Computed values

formula; theory; remark; ΔE (surface-bond-breaking vs lowest-energy intact configuration) [eV]
a 6-atom W cluster on bare cubic TaN(100), distorted; GGA-PBEsol; "a soft, vacancy-free slab, unlike the real crystal; the same calculation in r2SCAN+rVV10 missed its lab check; reactions weren't searched for, so a lower one may exist"; -1.68